When the reaction O-[C6H11]* + HfCl4 → O-HfCl3* + [C6H11]Cl at a full inhibitor layer of 3-hexyne (bound by hexyne + H* → C6H11*; 3.1 per nm²) on TiN(111) surface with a full O monolayer at bulk-continuation N sites, one in three O present as O-H (1.62 nm² surface unit cell, gas-phase pressure of 10 Pa) is calculated with transition-state theory on r2SCAN+rVV10 (remark: not checked against measurements; from a constrained structure, not a true saddle; the final products' energy is unknown; with estimated vibrations), the lg(r$_{net}$ / s⁻¹) per site, competing pathways excluded, T = 150 °C is -48.1, the lg(r$_{net}$ / s⁻¹) per site, competing pathways excluded, T = 250 °C is -39.2 and the lg(r$_{net}$ / s⁻¹) per site, competing pathways excluded, T = 350 °C is -33.2.
When the reaction MoCl5 → MoCl4* + Cl* at a full inhibitor layer of butanethiol (bound by BuSH + F* → C4H9S* + HF; 4.2 per nm²), less one molecule per cell, on a-HfO$_{2}$ with 6.7 F/nm² (1.19 nm² of surface per supercell) is calculated with rev-vdW-DF2//r2SCAN+rVV10 (remark: not checked against measurements; one patch of a glass that a learned potential made; the slab has a lower form), the ΔE‡ relative to the separated reactants is 0.31 eV, the energy barrier with respect to the adsorbed state is 1.21 eV and the ΔE$_{TS}$ = E$_{TS}$(with inhibitor) − E$_{TS}$(without inhibitor), best site on each surface is 1.53 eV.